| Compound | Case | Theory | Remark | Average DOS within approximately ±0.2 eV of the Fermi level [states/eV per atom] |
|---|---|---|---|---|
| Mg5Bi | thin (10-10)-oriented layer, about 8 Å thick ({11-20} on the underlying hexagonal axes), with Al for the outermost Mg | HSEsol | doubtful | 0.258 |